DFT results

Q: What does vdW-DF-C09 give for In4AlSb5 (Cm) (remark: doubtful: it includes the strain energy of another functional's geometry)?
A: The formation energy is -0.07 eV/atom.

Task: estimate the r2SCAN+D3(BJ) result for Mo3W2S3Se7 (Cm, No. 8).
Answer: formation energy -0.80 eV/atom

Q: What does PBE give for NiFe2Bi3S8 (R3m, No. 160) (remark: doubtful)?
A: The formation energy is -0.20 eV/atom.

Q: What does r2SCAN give for Sn8CuAu (C222, No. 21) (remark: doubtful: it includes the strain energy of another functional's geometry)?
A: The formation energy is 0.09 eV/atom.